Simulation summary

Crystal	System	Method	Remark	Result
Ir(111), with a quarter layer of O in fcc hollows (2×2)	C atom (bonded to H, 2 C and Ir; one of 7 alike) of intact adsorbed (1,5-cyclooctadiene)(ethylcyclopentadienyl)iridium, coverage 0.98 per nm²	r2SCAN ΔSCF on r2SCAN+rVV10 geometries	its lab check passed, but had no case like this; the hole is probably overscreened in this small cell; a charge-transfer final state, so the main line may lie higher	binding energy of the C 1s photoemission line (zero at the Fermi level, calibrated using one measured line) 284.58 eV
aminated m-HfO2(001) with 3.8 bridging NH2/nm² and 3.8 bridging OH/nm²	C atom (bonded to O and 2 C; one of 2 alike) of intact adsorbed acetylacetone (enol), adsorbed at a surface density of 0.95 × 10¹⁴ per cm²	r2SCAN ΔSCF on r2SCAN+rVV10 geometries	its lab check passed, but had no case like this; the surface is metastable, as it has a lower form; at best metastable, as a reacted form is lower; less sure, as electrons probably drifted into a level that the hole pulls down	binding energy Eb of the carbon 1s level with respect to the vacuum level of the surface without adsorbates (calibrated to one measured line) 292.31 eV
bare Si0.5Ge0.5(100), with buckled dimers (p(2×2))	C atom (in C6H18N3Sn; bonded to 3 H and N; one of 6 alike) of reacted Sn(NMe2)4 (split into C6H18N3Sn (on Ge and Si) and C2H6N (on Si)), coverage 0.82 per nm²	HSE06 ΔSCF on r2SCAN+rVV10 geometries	its lab check passed, but had no case like this; one random arrangement of the alloy; other products may be lower	binding energy Eb of the carbon 1s level with respect to the vacuum level of the surface without adsorbates (calibrated to one measured line) 290.44 eV
amorphous InGaZnO4 with 6.9 OH per nm²	C atom (in C12H33HfN4; bonded to 3 H and C; one of 4 alike) of reacted Hf(NEtMe)4 (turned into C12H33HfN4 (with H from the slab, on Ga and O)), coverage 0.43 per nm²	PBEsol ΔSCF on r2SCAN+rVV10 geometries	its lab check passed, but had no case like this; one small patch, and a learned potential made the glass; the surface is metastable, as it has a lower form; other products may be lower	binding energy Eb of the carbon 1s level with respect to the vacuum level of the surface without adsorbates (calibrated to one measured line) 289.68 eV
bare Pt(111)	C atom (in C9H15Pt; bonded to H, 2 C and Pt, and to Pt of the surface; one of 2 alike) of the adsorbed product of the step Pt(MeCp)Me3 → C9H15Pt* + H* (Pt(MeCp)Me3 dissociates at a C-H bond of the ring's methyl), coverage 0.94 per nm²	PBEsol ΔSCF on r2SCAN+rVV10 geometries	its lab check passed, but had no case like this; the program warned about the relaxation's electronic state; the product may have lower forms	binding energy of the C 1s photoemission line (zero at the Fermi level, calibrated using one measured line) 284.55 eV
Ge(100)-p(2×2) (clean, buckled dimers)	C atom (in C2H5; bonded to 3 H and C; one of 2 alike) of the adsorbed product of the step ZnEt* → Zn* + Et* (earlier: ZnEt2 dissociates at its bond to Et), adsorbed at a surface density of 0.78 × 10¹⁴ per cm²	PBEsol ΔSCF on r2SCAN+rVV10 geometries	its lab check passed, but had no case like this; the product may have lower forms	binding energy Eb of the carbon 1s level with respect to the vacuum level of the surface without adsorbates (calibrated to one measured line) 289.43 eV
β-Si3N4(0001) surface with 6.0 NH2 and 6.0 NH groups per nm²	C atom (in C4FeO4; bonded to O and Fe; one of 4 alike) of the adsorbed product of the step Fe(CO)5 → Fe(CO)4* + CO, adsorbed at a surface density of 0.67 × 10¹⁴ per cm²	PBEsol ΔSCF on r2SCAN+rVV10 geometries	its lab check passed, but had no case like this; the product may have lower forms; less sure, as electrons probably drifted into a level that the hole pulls down	binding energy Eb of the carbon 1s level with respect to the vacuum level of the surface without adsorbates (calibrated to one measured line) 290.75 eV
α-cristobalite SiO2 (101) with a trimethylsiloxy grafting density of 2.4 nm⁻² and a surface OH density of 2.4 nm⁻²	C atom (in a molecule with no bond to the surface; bonded to 2 H, O and C; one of 3 alike) of intact adsorbed (3-aminopropyl)triethoxysilane, adsorbed at a surface density of 0.61 × 10¹⁴ per cm²	r2SCAN ΔSCF on r2SCAN+rVV10 geometries	its lab check passed, but had no case like this; one of several forms of this termination	binding energy Eb of the carbon 1s level with respect to the vacuum level of the surface without adsorbates (calibrated to one measured line) 291.56 eV
bare W(110)	C atom (bonded to H and 2 C, and to 3 W of the surface) of intact adsorbed (benzene)(1,3-cyclohexadiene)ruthenium, coverage 0.88 per nm²	RPBE ΔSCF on r2SCAN+rVV10 geometries	its lab check passed, but had no case like this; partly dissociated, with a bond stretched by over 18%	binding energy of the C 1s photoemission line (zero at the Fermi level, calibrated using one measured line) 284.78 eV
clean (0001) surface of cobalt	C atom (in C2H5; bonded to 3 H and C) of the adsorbed product of the step ZnEt* → Zn* + Et* (earlier: ZnEt2 dissociates at its bond to Et), adsorbed at a surface density of 1.19 × 10¹⁴ per cm²	RPBE ΔSCF on r2SCAN+rVV10 geometries	its lab check passed, but had no case like this; the product may have lower forms	binding energy of the C 1s photoemission line (zero at the Fermi level, calibrated using one measured line) 284.64 eV
clean (110) surface of tantalum	C atom (in C14H17Ru; bonded to H, 2 C and Ru; one of 4 alike) of reacted Ru(EtCp)2 (split into C14H17Ru (on Ta) and H (on Ta)), adsorbed at a surface density of 0.81 × 10¹⁴ per cm²	PBEsol ΔSCF on r2SCAN+rVV10 geometries	its lab check passed, but had no case like this; other products may be lower; a charge-transfer final state, so the main line may lie higher	binding energy of the C 1s photoemission line (zero at the Fermi level, calibrated using one measured line) 284.63 eV
hydroxylated rutile SnO2(110) with 4.7 terminal and 4.7 bridging OH per nm²	C atom (in C2H6In; bonded to 3 H and In; one of 2 alike) of the adsorbed product of the step O-H* + InMe3 → O-InMe2* + CH4, adsorbed at a surface density of 0.78 × 10¹⁴ per cm²	PBEsol ΔSCF on r2SCAN+rVV10 geometries	its lab check passed, but had no case like this; the product may have lower forms	binding energy Eb of the carbon 1s level with respect to the vacuum level of the surface without adsorbates (calibrated to one measured line) 288.81 eV
hydroxylated monoclinic ZrO2(-111), with 4.5 bridging OH per nm²	C atom (bonded to 3 H and In; 3.5 Å above the adsorbate-free surface's top heavy atom) of intact adsorbed InMe3, coverage 0.75 per nm²	HSE06 ΔSCF on r2SCAN+rVV10 geometries	its lab check passed, but had no case like this; a bond of the surface opens	binding energy Eb of the carbon 1s level with respect to the vacuum level of the surface without adsorbates (calibrated to one measured line) 287.91 eV
hydroxylated (0001) surface of hexagonal La2O3 with 10.0 OH groups per nm²	C atom (bonded to H, O and 2 C) of intact adsorbed iPrOH, adsorbed at a surface density of 0.83 × 10¹⁴ per cm²	r2SCAN ΔSCF on r2SCAN+rVV10 geometries	its lab check passed, but had no case like this; one of several forms of this termination; the surface is metastable, as it has a lower form; a little less sure, as it converged slowly	binding energy Eb of the carbon 1s level with respect to the vacuum level of the surface without adsorbates (calibrated to one measured line) 290.82 eV
clean (001)-oriented C54 TiSi2 surface	C atom (bonded to 3 H and C; one of 4 alike) of intact adsorbed Hf(NEtMe)4, adsorbed at a surface density of 0.64 × 10¹⁴ per cm²	PBEsol ΔSCF on r2SCAN+rVV10 geometries	its lab check passed, but had no case like this; the thin slab distorts; the surface is metastable, as it has a lower form; the hole is probably overscreened in this small cell	binding energy of the C 1s photoemission line (zero at the Fermi level, calibrated using one measured line) 285.51 eV
hydroxylated α-Al2O3(0001) substrate with 5.1 × 10¹⁴ terminal and 5.1 × 10¹⁴ bridging OH groups per cm²	C atom (bonded to H and 2 C; one of 3 alike) of intact adsorbed pyridine, adsorbed at a surface density of 0.73 × 10¹⁴ per cm²	PBEsol ΔSCF on r2SCAN+rVV10 geometries	a bond of the surface opens	binding energy Eb of the carbon 1s level with respect to the vacuum level of the surface without adsorbates (calibrated to one measured line) 291.38 eV
bare β-Ga2O3(010)	C atom (in C4H10Ga; bonded to 2 H, C and Ga; C-C 1.53 Å, C-Ga 1.96 Å) of reacted GaEt3 (split into C4H10Ga (on O) and C2H5 (on Ga)), coverage 0.73 per nm²	r2SCAN ΔSCF on r2SCAN+rVV10 geometries	its lab check passed, but had no case like this; the surface is metastable, as it has a lower form; other products may be lower	binding energy Eb of the carbon 1s level with respect to the vacuum level of the surface without adsorbates (calibrated to one measured line) 289.60 eV
symmetrically dimerized bare diamond(100)(2×1) surface	C atom (in C8H23HfN4; bonded to 3 H and N; one of 7 alike) of reacted Hf(NMe2)4 (split into C8H23HfN4 (on C) and H (on C)), adsorbed at a surface density of 0.99 × 10¹⁴ per cm²	r2SCAN ΔSCF on r2SCAN+rVV10 geometries	its lab check passed, but had no case like this; other products may be lower	binding energy Eb of the carbon 1s level with respect to the vacuum level of the surface without adsorbates (calibrated to one measured line) 291.06 eV; carbon 1s core-electron binding energy shift (ΔCEBE) from the same level in the substrate 0.11 eV; initial-state part of BE(C 1s) − BE(substrate C 1s) -1.06 eV; C 1s XPS shift due to final-state effects, measured from the substrate's own peak 1.17 eV
clean TiN(100)	C atom (bonded to 3 H and Si) of intact adsorbed SiMeCl3, adsorbed at a surface density of 0.86 × 10¹⁴ per cm²	r2SCAN ΔSCF on r2SCAN+rVV10 geometries	its lab check passed, but had no case like this; at best metastable, as a reacted form is lower	binding energy of the C 1s photoemission line (zero at the Fermi level, calibrated using one measured line) 285.13 eV
Si(100)-(2×1), with one OH and one H on each dimer, and every OH on the same side of the row	C atom (in a molecule with no bond to the surface; bonded to 2 O and C) of intact adsorbed EtCOOH, coverage 0.85 per nm²	HSE06 ΔSCF on r2SCAN+rVV10 geometries	the surface is metastable, as it has a lower form; at best metastable, as a reacted form is lower; less sure, as electrons probably drifted into a level that the hole pulls down	binding energy Eb of the carbon 1s level with respect to the vacuum level of the surface without adsorbates (calibrated to one measured line) 293.71 eV
half-monolayer (2×1) phase of O in triply coordinated sites on Mo(110)	C atom (in C3H8N; bonded to 3 H and N) of reacted Zr(NEtMe)4 (split into C9H24N3Zr (on Mo and O) and C3H8N (on Mo)), adsorbed at a surface density of 0.55 × 10¹⁴ per cm²	r2SCAN ΔSCF on r2SCAN+rVV10 geometries	its lab check passed, but had no case like this; other products may be lower	binding energy of the C 1s photoemission line (zero at the Fermi level, calibrated using one measured line) 284.95 eV
GaN(10-10), with one NH2 on each top Ga and one H on each top N	C atom (in CO; bonded to O, and to N and Ga of the surface) of reacted CO (turned into CH2NO (with NH2 from the slab, on Ga)), coverage 1.01 per nm²	PBEsol ΔSCF on r2SCAN+rVV10 geometries	its lab check passed, but had no case like this; other products may be lower; less sure, as electrons probably drifted into a level that the hole pulls down	binding energy Eb of the carbon 1s level with respect to the vacuum level of the surface without adsorbates (calibrated to one measured line) 290.98 eV
bare Cu(100)	C atom (bonded to O and Mo; one of 4 alike) of intact adsorbed Mo(CO)6, coverage 0.99 per nm²	RPBE ΔSCF on r2SCAN+rVV10 geometries	its lab check passed, but had no case like this; at best metastable, as a reacted form is lower	binding energy of the C 1s photoemission line (zero at the Fermi level, calibrated using one measured line) 285.98 eV
clean MgO(100)	C atom (in C4F5; bonded to C and F, and to O of the surface) of reacted hexafluorobutadiene (split into C4F5 (on Mg and O) and F (on Mg)), adsorbed at a surface density of 0.71 × 10¹⁴ per cm²	PBEsol ΔSCF on r2SCAN+rVV10 geometries	its lab check passed, but had no case like this; other products may be lower	binding energy Eb of the carbon 1s level with respect to the vacuum level of the surface without adsorbates (calibrated to one measured line) 292.95 eV